Simulation summary

formula	space group	system	functional	remark	average distance from the Al site to its 8 nearest neighbors [angstrom]
AlW7	P2/m	-	PBEsol	-	2.725
IrPt3Al4	Pm	-	PBEsol	-	2.684
AlGa4	P4/nbm	on the lattice of InGa4	PBEsol	doubtful	2.787